When Ag13In3 (Amm2) (+1% uniaxial strain along [100]) is calculated with r²SCAN, the density of electronic states g(E) within roughly 0.4 eV on either side of the Fermi level is 0.282 states/eV per atom, the strain-induced change in total energy is 0.422 meV/atom and the applied uniaxial stress (σ > 0 for tension) is 0.400 GPa.

We ran GGA-PBEsol on SnU (P63/mmc, #194) and found that its formation energy per atom is 0.51 eV/atom.

When Cu4KRbCl4I2 (Pm, #6) (+3% equibiaxial strain in (100)) is calculated with r²SCAN0, the calculated bandgap energy is 4.38 eV.

When Na2TiN2 (P-3m1) is calculated with WC, the density of electronic states g(E) within roughly 0.2 eV on either side of the Fermi level is 0.246 states/eV per atom.

When ScAgSe2 (P42/m, #84) is calculated with OFR2, the hole eff. mass (directional harmonic avg.) is 1.111 m_0.

We ran HSE on W2Mo3Ni (Pmmm) and found that its average volume per atom is 15.0 A^3/atom.

When Rn (Im-3m, #229) is calculated with HSE06+BSE, the binding energy of the lowest Q = 0 exciton is 1.116 eV, the lowest dipole-allowed exciton energy is 4.950 eV and the RI at 589 nm (incl. excitons) is 1.714.

When C2H6Hg2O6S2 (C2/c) (at 3 GPa) is calculated with MS0 (remark: doubtful), the hole eff. mass (directional harmonic avg.) is 1.750 m_0.